Calculated properties

Calculations on Cu2AuTe6 in P-31m with HSE06 hybrid DFT yield a calculated band-gap energy of 0.00 eV.
With BEEF-vdW, we obtain for In5SnSb2AsTe in #1 (+3% equibiaxial strain in (001)) a volume of 37.8 Å^3/atom.